Computed values

Formula; System; Theory; Remark; Difference in cell dipole moment, after minus before adsorption (positive if its positive end points outward) [e Å]; ZPE correction to E_ads [eV]; Harmonic adsorption entropy at 250 °C and 1 bar [J/(mol K)]
amorphous Si3N4 with 4.3 NH2 and 4.3 NH per 100 Å² of surface; trichloro(propyl)silane adsorbed, surface cell area 1.16 nm²; r²SCAN+rVV10; "one patch of a glass that a learned potential made; the slab has a lower form"; -0.27; 0.01; -181
SiOCH, modeled as methylated amorphous SiO2 with 2.8 Si-CH3 and 1.4 OH per nm²; bis(cyclopentadienyl)dihydridomolybdenum adsorbed, surface cell area 1.45 nm²; r²SCAN+rVV10; "one patch of a glass that a learned potential made; the slab may have a lower form"; 0.34; 0.04; -177